DFT results

1. TiPdGe (space group P-62m, hexagonal): HSE06 (remark: doubtful: it includes the strain energy of another functional's geometry) formation energy -0.80 eV atom⁻¹
2. B$_4$P$_2$AsSb (space group P3m1, trigonal): GGA-PBEsol formation energy -0.02 eV atom⁻¹
3. InAl$_3$PSb$_3$ (space group R3m, rhombohedral): r²SCAN formation energy -0.31 eV atom⁻¹
4. In$_5$P$_4$Sb (space group R3m, rhombohedral): HSE06 formation energy -0.27 eV atom⁻¹
5. MgTaPd$_6$ (space group P4/mmm, tetragonal): r²SCAN formation energy -0.56 eV atom⁻¹
6. SnGe7Si4 (space group P3m1): GGA-PBEsol formation energy 0.07 eV atom⁻¹
7. Bi2S3 (space group C2/m): rVV10 (remark: doubtful: it relaxed to a cell whose proportions differ from the given one's by over 8%) formation energy -0.49 eV atom⁻¹ [observed: Bi2S3 (Pnma): formation enthalpy -34.2 kcal/mol (298 K)]
8. BaNi$_2$P$_4$ (space group I4/mmm, tetragonal): LAK (remark: doubtful: it includes the strain energy of another functional's geometry) formation energy -0.64 eV atom⁻¹